compound	case	functional	remark	quadrupole interaction constant C_Q of the ⁷¹Ga nucleus [MHz]	EFG asymmetry parameter η
In-Ga-O in the amorphous phase (In:Ga at. ratio 1:5)	Ga atom (neighbours O at 1.85, 1.85, 1.87 and 1.87 Å; nearest metal Ga at 3.07 Å; 2.13 Å from the defect) at an O vacancy (charge +2; the missing O was bonded to 3 Ga; nearest metals Ga at 1.6 Å, Ga at 2.0 Å, Ga at 2.1 Å, In at 2.9 Å and Ga at 3.6 Å)	LAK on r²SCAN geometries	such values missed their lab check; a learned potential made the glass	24.9	0.04
Ga-Zn-O in the amorphous phase (Ga:Zn at. ratio 5:1)	Ga atom (bonded to 5 O at 1.83 to 2.08 Å), defect-free, quenched sample 3	DFT (r2SCAN)	such values missed their lab check; a learned potential made the glass	23.7	0.26